Relaxed structures from a DFT study of interstitial C near the interface of nitrided SiO2 on the polar faces of 4H-SiC

They can include metastable forms and reference structures, such as a clean host or a free molecule. Learned potentials proposed many of the starting structures, and made any amorphous part.

A periodic cell (C167H6N26O124Si244, charge +2), relaxed in HSE06:
567
Lattice="10.6704 11.089 0 -11.524 11.089 0 -0.4669 -0.38 26.8402" pbc="T T T"
C -3.528 11.776 0.517
C 7.567 11.783 0.556
C 3.299 7.278 0.695
C 0.219 7.921 0.672
C -9.49 13.14 0.725
C 1.611 13.14 0.714
C 2.864 18.373 0.698
C -0.218 19.029 0.69
C -0.964 2.931 0.814
C -4.755 6.508 0.757
N -0.515 10.929 0.845
C -1.383 14.016 0.781
C -5.179 17.597 0.759
C 1.222 5.045 0.877
N -2.717 8.777 0.9
N 8.381 8.78 0.908
N -5.688 9.558 0.888
N 5.417 9.556 0.888
N 2.472 10.231 0.948
N -6.517 12.455 0.933
N 4.586 12.458 0.944
C 0.793 16.142 0.878
N -0.975 22.052 0.92
N -1.845 5.814 1.027
N -8.642 10.241 0.966
N -4.424 14.688 0.979
N 6.672 14.689 0.991
N -7.322 15.363 0.997
N 3.771 15.366 0.993
N -2.27 16.908 1.021
Si -3.99 9.994 1.247
Si -1.75 12.179 1.212
Si -6.068 7.842 1.292
Si 5.034 7.847 1.292
Si 2.004 8.534 1.332
Si -1.032 9.26 1.274
Si 7.111 10.005 1.266
Si 1.175 11.391 1.336
Si 9.305 12.218 1.32
Si -4.848 12.976 1.306
Si 1.569 19.631 1.342
Si -1.472 20.372 1.309
Si 0.767 3.321 1.434
Si -2.318 4.126 1.444
Si 2.95 5.509 1.433
Si -3.047 7.063 1.411
Si -6.958 10.744 1.374
Si 4.153 10.748 1.372
Si -9.944 11.407 1.371
Si 6.262 12.984 1.362
Si -7.768 13.67 1.37
Si 3.34 13.67 1.37
Si 0.347 14.412 1.419
Si -2.738 15.227 1.393
Si -5.68 15.862 1.444
Si 5.42 15.859 1.447
Si 2.526 16.599 1.434
Si -3.474 18.166 1.409
Si -0.154 6.233 1.47
Si -0.578 17.334 1.475
C -1.779 12.157 3.097
C -6.103 7.768 3.209
C 5 7.765 3.208
C 2.002 8.484 3.231
C -0.953 9.215 3.194
C -3.964 10.022 3.192
C 7.135 10.025 3.196
C 1.17 11.447 3.235
C 9.259 12.218 3.225
C -4.811 12.929 3.225
C 1.566 19.58 3.241
C -1.395 20.323 3.222
C 0.749 3.325 3.302
C -2.265 4.081 3.311
C 2.888 5.556 3.304
C -0.113 6.274 3.323
C -3.117 7.05 3.287
C -6.951 10.729 3.265
C 4.152 10.724 3.258
C -9.944 11.462 3.262
C 6.286 12.94 3.253
C -7.806 13.67 3.268
C 3.288 13.674 3.267
C 0.32 14.415 3.298
C -2.684 15.162 3.29
C -5.662 15.908 3.319
C 5.43 15.913 3.312
C 2.456 16.648 3.304
C -0.548 17.368 3.332
C -3.539 18.139 3.287
Si -3.058 13.375 3.575
Si -2.239 10.447 3.801
Si -0.095 12.671 3.841
Si 0.299 1.599 3.893
Si 2.45 3.824 3.916
Si -0.55 4.551 3.927
Si -3.54 5.321 3.927
Si 4.581 6.063 3.912
Si 1.593 6.778 3.911
Si -1.401 7.519 3.899
Si -4.399 8.286 3.863
Si 6.7 8.3 3.864
Si -7.388 8.997 3.869
Si 3.715 9 3.867
Si 0.736 9.722 3.863
Si 8.84 10.485 3.854
Si -5.246 11.218 3.877
Si 5.856 11.227 3.885
Si 2.874 11.949 3.886
Si -8.241 11.951 3.899
Si 7.981 13.437 3.898
Si -6.103 14.175 3.891
Si 5.003 14.174 3.903
Si 2.034 14.913 3.914
Si -0.972 15.645 3.922
Si -3.967 16.419 3.916
Si 4.158 17.146 3.912
Si 1.167 17.871 3.914
Si -1.832 18.629 3.912
Si 0.296 20.824 3.882
C -2.813 13.108 5.43
C -2.248 10.418 5.729
C 0.295 1.605 5.784
C 2.423 3.842 5.8
C -0.557 4.563 5.805
C -3.546 5.325 5.806
C 4.568 6.073 5.799
C 1.584 6.788 5.8
C -1.409 7.514 5.787
C -4.407 8.286 5.772
C 6.683 8.308 5.773
C -7.389 9 5.778
C 3.71 9.005 5.775
C 0.733 9.726 5.766
C 8.835 10.483 5.761
C -5.252 11.24 5.796
C 5.85 11.234 5.785
C -8.242 11.961 5.796
C 2.879 11.96 5.782
C -0.081 12.683 5.752
C 7.981 13.441 5.789
C -6.155 14.21 5.79
C 5.001 14.185 5.791
C 2.012 14.923 5.798
C -0.992 15.663 5.817
C -4.002 16.484 5.805
C 4.15 17.152 5.798
C 1.163 17.881 5.804
C -1.838 18.635 5.801
C 0.299 20.824 5.78
C -3.495 13.829 6.194
Si 0.717 3.333 6.414
Si -2.271 4.083 6.409
Si 2.865 5.567 6.421
Si -0.127 6.289 6.412
Si -3.122 7.044 6.419
Si -6.106 7.779 6.423
Si 4.988 7.795 6.424
Si 2.015 8.504 6.423
Si -0.954 9.202 6.41
Si -3.971 9.987 6.417
Si 7.127 10.018 6.413
Si -6.985 10.713 6.425
Si 4.151 10.727 6.414
Si 1.202 11.433 6.396
Si -9.956 11.457 6.407
Si -1.634 11.992 6.435
Si 9.257 12.202 6.399
Si 6.277 12.954 6.42
Si -7.863 13.694 6.423
Si 3.303 13.69 6.412
Si 0.314 14.425 6.418
Si -5.702 15.941 6.44
Si 5.422 15.912 6.424
Si 2.45 16.652 6.42
Si -0.542 17.424 6.422
Si -3.556 18.209 6.431
Si 1.577 19.605 6.43
Si -1.407 20.36 6.42
Si -5.114 12.917 6.566
Si -2.673 15.482 6.559
C -1.413 1.108 8.276
C 0.728 3.339 8.292
C -2.276 4.092 8.279
C -5.254 4.824 8.309
C 2.873 5.565 8.296
C -0.137 6.309 8.285
C -3.12 7.047 8.308
C -6.108 7.78 8.31
C 4.989 7.783 8.312
C -9.094 8.514 8.324
C 2.004 8.512 8.319
C -0.979 9.259 8.299
C -3.974 9.995 8.3
C 7.122 10.004 8.304
C -6.967 10.728 8.319
C 4.138 10.73 8.308
C -9.946 11.456 8.284
C 1.157 11.453 8.272
C -1.842 12.198 8.256
C 6.275 12.957 8.306
C -7.805 13.695 8.299
C 3.303 13.695 8.286
C 0.307 14.428 8.287
C -5.683 15.918 8.319
C 2.448 16.654 8.294
C -0.561 17.409 8.296
C -3.546 18.151 8.322
C -1.408 20.356 8.312
C -4.858 12.951 8.383
C -2.695 15.226 8.362
Si -1.013 2.841 8.869
Si -3.971 3.597 8.938
Si 1.157 5.097 8.894
Si -1.833 5.804 8.934
Si -4.829 6.547 8.946
Si -2.686 8.766 8.942
Si -11.648 10.991 8.943
Si -0.531 10.971 8.949
Si -3.549 11.704 8.947
Si 7.555 11.727 8.939
Si 4.569 12.458 8.94
Si -9.508 13.17 8.898
Si 1.613 13.168 8.888
Si -1.419 13.939 8.874
Si 0.739 16.194 8.897
Si 4.13 4.333 8.963
Si 6.266 6.562 8.958
Si -7.812 7.281 8.962
Si 3.285 7.282 8.962
Si 0.294 8.016 8.955
Si 8.408 8.793 8.952
Si -5.686 9.491 8.955
Si 5.418 9.502 8.951
Si -8.681 10.235 8.966
Si 2.434 10.233 8.957
Si -6.58 12.445 8.996
Si -4.415 14.707 8.981
Si 3.716 15.418 8.951
Si -2.246 16.95 8.994
Si -0.134 19.125 8.964
C -1.018 2.84 10.714
C 1.161 5.112 10.75
C 1.614 13.159 10.742
C -1.445 13.926 10.712
C -3.964 3.602 10.827
C -1.829 5.805 10.83
C -4.826 6.549 10.836
C -2.687 8.784 10.828
C 8.41 8.789 10.839
C -5.689 9.489 10.847
C 5.41 9.488 10.846
C -11.637 10.998 10.843
C -0.54 10.996 10.837
C -3.539 11.728 10.829
C 7.556 11.729 10.831
C 4.561 12.459 10.829
C -9.485 13.16 10.753
C 0.733 16.202 10.751
C -5.252 17.64 10.846
C -7.822 7.273 10.863
C 3.276 7.273 10.863
C 0.275 8.021 10.856
C -8.68 10.232 10.87
C 2.419 10.233 10.861
C -6.549 12.457 10.864
C -4.393 14.695 10.851
C -7.382 15.421 10.863
C 3.716 15.421 10.854
C -2.253 16.908 10.867
C -0.151 19.113 10.865
Si 0.724 3.34 11.148
Si 0.305 14.428 11.146
Si -1.394 1.15 11.441
Si -2.237 4.068 11.439
Si -3.111 7.05 11.435
Si -1.818 12.236 11.443
Si 6.268 12.968 11.441
Si -5.236 4.825 11.48
Si 2.836 5.547 11.498
Si -0.126 6.279 11.492
Si -6.115 7.752 11.498
Si 4.979 7.759 11.501
Si -9.116 8.498 11.495
Si 1.98 8.499 11.487
Si -0.984 9.281 11.477
Si -3.983 10 11.458
Si 7.113 10.009 11.46
Si -6.968 10.722 11.479
Si 4.136 10.732 11.463
Si -9.942 11.489 11.514
Si 1.163 11.488 11.507
Si -4.832 12.966 11.455
Si -7.836 13.699 11.483
Si 3.275 13.694 11.462
Si -2.66 15.161 11.454
Si -5.669 15.922 11.498
Si 2.416 16.633 11.495
Si -0.543 17.376 11.51
Si -3.543 18.153 11.456
Si -1.41 20.378 11.486
C 0.729 3.334 12.869
C 0.3 14.423 12.866
C -1.376 1.177 13.334
C -3.103 7.065 13.293
C -3.994 10.015 13.336
C 7.103 10.017 13.34
C 4.131 10.718 13.347
C -1.801 12.265 13.331
C -4.845 12.978 13.314
C 6.25 12.98 13.305
C -3.533 18.158 13.311
C -2.199 4.055 13.351
C -5.196 4.836 13.389
C 2.818 5.508 13.429
C -0.134 6.257 13.438
C -6.133 7.725 13.412
C 4.962 7.727 13.417
C -9.134 8.488 13.373
C 1.961 8.49 13.365
C -0.991 9.318 13.378
C -6.967 10.714 13.359
C -7.845 13.709 13.38
C 3.255 13.706 13.364
C -2.624 15.143 13.36
C -5.624 15.928 13.401
C 2.393 16.594 13.426
C -0.557 17.346 13.45
C -1.417 20.408 13.388
C -9.938 11.511 13.494
C 1.159 11.511 13.484
Si 0.351 1.847 13.894
Si -2.698 2.364 13.923
Si 2.2 3.744 13.891
Si -0.381 4.388 13.897
Si -3.437 5.337 13.92
Si -7.419 8.984 13.934
Si 3.675 8.99 13.927
Si -2.3 10.558 13.942
Si 8.796 10.562 13.948
Si 5.822 11.259 13.945
Si -0.072 12.933 13.89
Si -3.122 13.451 13.929
Si 1.78 14.828 13.881
Si -0.802 15.476 13.903
Si -3.863 16.429 13.931
Si -1.425 7.588 13.954
Si -4.402 8.267 13.967
Si 6.691 8.275 13.977
Si -5.275 11.254 13.951
Si -8.196 11.983 14.013
Si 2.903 11.984 14.001
Si -6.109 14.223 14
Si 4.989 14.222 13.989
Si -1.851 18.68 13.965
Si -6.549 5.963 14.056
Si 4.543 5.968 14.063
Si 1.559 6.74 14.083
Si -10.383 9.747 14.073
Si 0.712 9.748 14.065
Si 1.138 17.826 14.09
C 0.724 3.306 15.182
C 0.306 14.389 15.178
H -4.388 8.267 15.445
O -3.139 5.464 15.527
H 6.7 8.274 15.456
O 3.474 8.952 15.545
O -3.56 16.548 15.537
O -2.716 2.198 15.559
O -7.615 8.943 15.552
O -2.554 10.744 15.571
O 8.541 10.749 15.577
O -7.885 12.066 15.631
O 3.208 12.067 15.62
O -3.136 13.281 15.563
O 4.543 5.677 15.698
N -1.598 7.788 15.661
N -5.228 11.509 15.687
N 5.866 11.511 15.682
N 4.94 14.2 15.744
O 4.12 16.767 15.691
N -2.021 18.874 15.672
N 0.728 9.435 15.804
N -6.151 14.2 15.754
N 0.309 20.518 15.812
N 1.628 6.807 15.855
N 1.208 17.889 15.862
Si -3.606 11.847 16.191
Si 7.486 11.854 16.19
H 0.707 3.277 16.269
Si -8.968 8.442 16.292
Si 2.121 8.449 16.286
Si -6.47 12.563 16.296
Si 4.622 12.564 16.288
H 0.292 14.358 16.265
Si -2.108 6.33 16.426
Si -2.527 17.414 16.434
O -0.736 5.456 16.682
Si -0.625 8.785 16.691
Si -6.512 15.591 16.741
Si 4.586 15.589 16.733
O -1.154 16.539 16.685
Si -1.044 19.871 16.7
Si 0.608 6.267 17.172
Si 0.188 17.351 17.179
O -4.965 5.177 17.699
O -2.872 6.776 17.744
O 0.026 7.693 17.711
O -5.396 16.271 17.707
O -0.396 18.776 17.718
O -8.515 8.439 17.817
O 2.575 8.45 17.811
O -1.324 9.705 17.818
O -3.613 11.955 17.766
O 7.477 11.966 17.766
O -7.6 15.025 17.84
O 3.5 15.026 17.838
O -3.289 17.853 17.756
O -1.738 20.795 17.825
O -6.621 12.614 17.909
O 4.473 12.613 17.9
Si -4.213 6.344 18.521
Si -4.639 17.438 18.527
O 1.157 5.665 18.594
O 0.732 16.75 18.604
O -5.134 7.664 18.698
O 5.976 7.678 18.69
O 0.282 0.667 18.835
O -0.13 11.745 18.816
Si -7.528 13.682 18.757
Si 3.573 13.682 18.754
O -9.007 13.08 18.965
O 2.093 13.084 18.965
Si -1.074 10.482 19.209
Si 10.017 10.483 19.219
O -5.054 10.325 19.315
O 6.027 10.34 19.311
Si -3.898 11.464 19.269
Si 7.193 11.471 19.268
Si -8.631 8.861 19.355
Si 2.469 8.86 19.353
O -9.028 10.425 19.379
O 2.085 10.428 19.392
Si -9.801 11.835 19.574
Si 1.303 11.835 19.569
Si -5.561 8.83 19.737
Si 5.539 8.839 19.732
O 8.572 10.837 19.771
O -2.509 10.854 19.776
O -3.643 5.795 19.92
O -4.077 16.896 19.933
Si 0.69 6.376 20.018
O -7.15 8.779 19.978
O 3.951 8.765 19.972
Si 0.26 17.467 20.023
O -0.944 6.203 20.12
O 1.433 7.837 20.078
O -4.117 12.809 20.13
O 6.99 12.812 20.139
O -1.374 17.293 20.123
O 1.003 18.929 20.083
O -6.903 13.893 20.222
O 4.203 13.882 20.219
O -0.369 9.822 20.55
O -0.805 20.918 20.564
Si -2.282 5.504 20.745
Si -2.712 16.593 20.746
O -2.596 14.965 20.843
O -2.163 3.878 20.86
O -4.888 8.445 21.147
O 6.22 8.461 21.139
O -10.099 11.963 21.174
O 0.988 11.966 21.166
Si -3.174 2.7 21.336
Si -3.603 13.785 21.324
O 1.208 5.66 21.383
O 0.776 16.756 21.391
Si -6.39 13.695 21.736
Si 4.709 13.702 21.738
Si -10.885 10.689 21.829
Si 0.217 10.682 21.818
O -4.97 14.458 21.895
O 6.127 14.469 21.893
O -3.486 10.406 22.144
O -6.09 12.151 22.148
O -2.524 6.118 22.212
O 7.627 10.407 22.161
O 5.017 12.166 22.171
O -2.945 17.186 22.223
O -2.454 1.83 22.501
Si -4.483 9.197 22.497
Si 6.621 9.201 22.496
O -2.871 12.913 22.48
O 3.571 14.215 22.748
O -0.561 0.064 22.78
O -9.837 9.919 22.8
O 1.27 9.921 22.789
O -0.99 11.13 22.767
O -7.516 14.196 22.764
Si 1.307 5.765 22.984
Si -2.546 11.407 22.975
Si 8.552 11.416 23
Si 0.88 16.87 22.992
O -5.76 9.811 23.264
O 5.343 9.814 23.262
O 7.345 8.141 23.43
O -3.748 8.151 23.439
O 1.849 4.355 23.521
Si -3.356 6.601 23.483
O 2.353 6.9 23.455
Si -6.239 11.322 23.525
Si 4.869 11.323 23.541
O 1.416 15.458 23.535
Si -3.785 17.682 23.485
O 1.933 18.001 23.455
O -4.69 5.705 23.682
O -0.081 6.095 23.736
O -5.115 16.781 23.687
O -0.503 17.215 23.746
O -7.794 11.298 23.878
O 3.311 11.295 23.883
Si 3.196 3.655 24.032
Si 2.77 14.755 24.026
Si 2.044 10.352 24.149
Si -9.06 10.354 24.156
O -2.9 11.1 24.546
O 8.2 11.101 24.569
O -6.505 7.318 24.711
O 4.592 7.31 24.701
O 4.2 4.677 24.785
Si -5.796 5.863 24.833
Si 5.298 5.856 24.832
O -2.443 6.53 24.797
Si -8.101 7.522 24.796
Si 2.995 7.515 24.79
O -5.383 11.967 24.767
O 5.719 11.951 24.793
O 3.776 15.774 24.78
O -2.876 17.623 24.803
O 2.557 9.044 24.923
O -8.537 9.051 24.933
Si -0.96 6.035 25.087
O -10.002 11.221 25.137
O 1.099 11.222 25.127
O -8.871 13.63 25.078
O 2.235 13.631 25.065
Si -1.388 17.144 25.091
O -0.044 2.16 25.23
O -0.46 13.254 25.206
O -3.238 13.452 25.346
O -2.819 2.359 25.369
O -1.113 4.464 25.487
Si 7.182 11.948 25.512
Si -3.918 11.953 25.474
O -1.533 15.564 25.475
Si 1.435 1.652 25.681
Si 1.018 12.744 25.666
Si -1.357 2.905 25.832
Si -1.772 14.002 25.799
O 2.547 6.707 26.136
O -0.277 7.118 26.126
O 2.111 17.802 26.139
O -0.72 18.223 26.143
O -4.98 5.861 26.223
O -5.409 16.944 26.225
H 0.794 4.67 26.628
H 0.365 15.775 26.629
